When the reaction H* + H* → H2(g) (recombinative desorption) at the two atoms of one dimer (Si-H and Si-H) on otherwise clean Si(001)-2×1, strained by +3.0% in its plane (2.51 nm² cell) is calculated with r2SCAN+rVV10 (remark: this method missed its lab check on barriers), the activation barrier is 2.49 eV and the barrier for the back reaction of the adsorbed products is 0.37 eV. We ran HSE06-D3(BJ)//r2SCAN+rVV10 on the ligand transfer F* + Sn(acac)2 → acac* + SnF(acac), which hands acac to a top Hf atom (originally bonded to 5 F and 3 O) on fluorinated monoclinic HfO2(-111), with 18.3 F per nm² (1.31 nm² cell) (remark: r2SCAN+rVV10 missed its lab check on barriers; a lower path may exist; crowded by its periodic images; the starting site has a lower form; the surface is metastable, as it has a lower form) and found that its E(TS) − E(adsorbed state) is 0.33 eV, its energy of the transition state relative to the isolated reactants is -0.70 eV and its E_TS − E_products(ads) is 1.59 eV.